Computed values

Sr2Ag2PSb [P-6m2], at 1 GPa by HSE12 (remark: doubtful) -> calculated E$_{g}$ 0.52 eV
hexagonal CaPdO$_{3}$ [P6$_{3}$/mmc] by DD-r2SCANH -> calculated E$_{g}$ 3.33 eV
Zr3GeO8 [I-42m], at 1.5 GPa by GLLB-SC -> calculated E$_{g}$ 7.24 eV
rhombohedral V$_{3}$Mn$_{4}$Ge [R$\bar{3}$m] by r2SCAN (remark: doubtful) -> calculated E$_{g}$ 0.00 eV
trigonal In$_{7}$GaSe$_{4}$S$_{4}$ [P3m1], external pressure of 2 GPa by LDA -> calculated E$_{g}$ 0.41 eV
SnPb2TeO4Br2 [Amm2], -1.2% biaxial strain in the (100) plane by MS-PBEl -> calculated E$_{g}$ 1.53 eV
MgCl$_{2}$, free-standing 2D crystal by GW (G0W0@r2SCAN) (remark: doubtful) -> calculated E$_{g}$ 10.05 eV
TlHCl2 [P21/m] by DD-RSH-CAM -> calculated E$_{g}$ 5.47 eV